Calculated properties

r²SCAN gives orthorhombic TiTa₂C₃ (Immm) a thermal expansion coefficient along the a axis at 300 K of 6.4 10⁻⁶/K, a thermal expansion coefficient along the b axis at 300 K of 5.4 10⁻⁶/K and a coefficient of thermal expansion (CTE) in the c direction at 300 K of 5.5 10⁻⁶/K. r²SCAN gives tetragonal CaAg₂Ge₂ (I4/mmm) a thermal expansion coefficient along the a axis at 300 K of 23.0 10⁻⁶/K, a thermal expansion coefficient along the b axis at 300 K of 23.0 10⁻⁶/K and a coefficient of thermal expansion (CTE) in the c direction at 300 K of 10.5 10⁻⁶/K. r²SCAN predicts that hexagonal ZrMoP (P6̄2m) has a thermal expansion coefficient along the a axis at 300 K of 5.0 10⁻⁶/K, a thermal expansion coefficient along the b axis at 300 K of 5.0 10⁻⁶/K and a coefficient of thermal expansion (CTE) in the c direction at 300 K of 10.4 10⁻⁶/K. r²SCAN predicts that inverse spinel dizinc stannate (Imma) has a thermal expansion coefficient along the a axis at 300 K of 6.6 10⁻⁶/K, a thermal expansion coefficient along the b axis at 300 K of 6.0 10⁻⁶/K and a coefficient of thermal expansion (CTE) in the c direction at 300 K of 9.2 10⁻⁶/K. r²SCAN gives orthorhombic iron monoboride (Cmcm) a thermal expansion coefficient along the a axis at 300 K of 8.3 10⁻⁶/K, a thermal expansion coefficient along the b axis at 300 K of 4.9 10⁻⁶/K and a coefficient of thermal expansion (CTE) in the c direction at 300 K of 8.7 10⁻⁶/K. In the lab, FeB (Pnma) shows a linear thermal expansion coefficient of 9.5 10⁻⁶/K (approximate, up to about 100 C). r²SCAN gives kyawthuite (BiSbO4) (C2/c) a thermal expansion coefficient along the a axis at 300 K of 5.3 10⁻⁶/K, a thermal expansion coefficient along the b axis at 300 K of 5.1 10⁻⁶/K and a coefficient of thermal expansion (CTE) in the c direction at 300 K of 12.5 10⁻⁶/K. r²SCAN predicts that hexagonal strontium monoaluminate (P6₃) has a thermal expansion coefficient along the a axis at 300 K of 4.4 10⁻⁶/K, a thermal expansion coefficient along the b axis at 300 K of 4.4 10⁻⁶/K and a coefficient of thermal expansion (CTE) in the c direction at 300 K of 7.7 10⁻⁶/K. r²SCAN+U gives spherocobaltite (cobaltous carbonate) a thermal expansion coefficient along the a axis at 300 K of 4.6 10⁻⁶/K, a thermal expansion coefficient along the b axis at 300 K of 4.6 10⁻⁶/K and a coefficient of thermal expansion (CTE) in the c direction at 300 K of 21.0 10⁻⁶/K. r²SCAN predicts that V2B3 (Cmcm) has a thermal expansion coefficient along the a axis at 300 K of 8.3 10⁻⁶/K, a thermal expansion coefficient along the b axis at 300 K of 4.1 10⁻⁶/K and a coefficient of thermal expansion (CTE) in the c direction at 300 K of 4.3 10⁻⁶/K. r²SCAN gives SiB3 (Imma) a thermal expansion coefficient along the a axis at 300 K of 5.5 10⁻⁶/K, a thermal expansion coefficient along the b axis at 300 K of 3.3 10⁻⁶/K and a coefficient of thermal expansion (CTE) in the c direction at 300 K of 2.1 10⁻⁶/K. r²SCAN gives monoclinic trilithium tantalate (P2/c) a thermal expansion coefficient along the a axis at 300 K of 13.1 10⁻⁶/K, a thermal expansion coefficient along the b axis at 300 K of 13.5 10⁻⁶/K and a coefficient of thermal expansion (CTE) in the c direction at 300 K of 31.0 10⁻⁶/K. r²SCAN gives rhombohedral Gd₃ScO₆ (R3̄) a thermal expansion coefficient along the a axis at 300 K of 7.4 10⁻⁶/K, a thermal expansion coefficient along the b axis at 300 K of 7.4 10⁻⁶/K and a coefficient of thermal expansion (CTE) in the c direction at 300 K of 5.4 10⁻⁶/K.